Calculated properties

Crystal, Symmetry, Method, Result
ordered Zr₀.₅Ti₀.₅Bi₂, I422, r2SCAN+rVV10, real relative permittivity (n² − k²) at 633 nm 9.1; absorptive part ε_2 of the complex permittivity for 633 nm light 32
Er2 Ga10 Os3, P4/mbm, DFT (r2SCAN), unscreened Drude ħω_p 1.44 eV; lowest plasmon excitation energy 16.95 eV; solar energy absorption of an opaque layer 52 %; visible light transmittance of a 10 nm film 24 %; width of the hyperbolic region 0.00 eV; ⟨ε_2^inter⟩ (800–2500 nm) 22